Calculated properties

Formula & Functional & Remark & Eth (thermochemical, 0 K) [eV] \\
\hline
dissociative electron capture by GeO(OH) in the gas phase giving GeO + OH⁻ & PBE0-D3(BJ)//ωB97X-D3(BJ) & not checked against measurements & 0.17 \\
the gas-phase dissociative electron attachment e⁻ + PMe → P + CH3⁻ & PBE0-D3(BJ)//ωB97X-D3(BJ) & not checked against measurements & 2.89 \\